- Pt4Rh5 (space group I4/mmm, no. 139), uniaxially strained by +0.75% along [110]: r²SCAN mean density of states in a window of roughly ±0.2 eV centred on E_F 1.690 states/eV per atom, E_strain 0.636 meV atom⁻¹, applied uniaxial stress (σ > 0 for tension) 1.915 GPa
- In5Cu3Ag2 (space group P3m1, no. 156), in the Ni2Cu3In5 lattice: AM05 (remark: doubtful) mean density of states in a window of roughly ±0.2 eV centred on E_F 0.324 states/eV per atom
- GeSn8C (space group R3m, no. 160), under 0.5 GPa pressure: GGA-PBEsol mean density of states in a window of roughly ±0.2 eV centred on E_F 0.227 states/eV per atom
- YWF6 (space group Fm-3m): LDA mean density of states in a window of roughly ±0.2 eV centred on E_F 1.620 states/eV per atom